Q: What does DD-r2SCAN give for the H_i-H_i associate in monoclinic hafnium dioxide (net spin 0 μB at charge 0 and 1 μB at charge -1) (remark: one charge is never the lowest (negative U); one vibration describes it poorly; from an extrapolated curve; such barriers missed their lab check, and real ones can be far lower)?
A: The Marcus barrier for electron capture in charge state 0 is 0.12 eV.

Task: estimate the r2SCAN+rVV10 result for the band of the torsion of OH bonded to Ga (mixed with the bend of OH bonded to two Zn; 2 modes per cell) on OH-terminated amorphous InGaZnO4 (6.9 OH nm⁻²) (1.2 nm² cell) (remark: such values missed their lab check in r2SCAN+rVV10; one small patch, and a learned potential made the glass).
Answer: mean harmonic wavenumber weighted by IR intensity 518 cm-1 and harmonic wavenumber with deuterium substituted for hydrogen 397 cm-1

Q: What does LAK + Boltzmann transport with a constant relaxation time give for Zr5Pb3Si (space group #193) (r2SCAN structure) (remark: the same calculation in r2SCAN missed its lab check on Hall coefficients for a constant mean free path; the mean Hall coefficient's sign depends on the scattering that is assumed)?
A: The initial slope dρ_H/dB of the ordinary Hall resistivity for B ∥ a at 295 K (negative if electron-like) is -1.34 ×10⁻¹⁰ m³/C, the low-field ordinary Hall coefficient RH at 295 K for B ∥ c is 0.677 ×10⁻¹⁰ m³/C and the 295 K ordinary Hall coeff. (low field, avg. over directions, − for electrons, + for holes) is -0.671 ×10⁻¹⁰ m³/C.

Q: What does vdW-DF2 give for Ga(NEt2)3 adsorbed on bare Cu(111) (coverage 0.67 per nm², intact) (remark: the same calculation in r2SCAN+rVV10 missed its lab check; counts from the monomer, though the vapour can be largely dimers)?
A: The ΔE_ads (negative means binding) is -0.88 eV.